According to DFT-HSE06, a C vacancy near the interface of SiO2 on 4H-SiC(11-20) (3.8 Å into the 4H-SiC from interface 2, at a site bonded to 4 Si) (remark: one site in one model; a metastable level; a nearby site is lower; a lower state of another sort isn't counted; this method missed its lab check) has a vertical charge transition level (charge +2 to +1) above the valence-band maximum of 4H-SiC of 2.02 eV, a structural relaxation energy after vertical charging, q = +2 to q = +1 of 0.57 eV, a vertical charge transition level (charge +1 to +2) above the valence-band maximum of 4H-SiC of 0.79 eV, a structural relaxation energy after vertical charging, q = +1 to q = +2 of 0.66 eV and a ΔQ (+2/+1) of 2.2 amu^½ Å.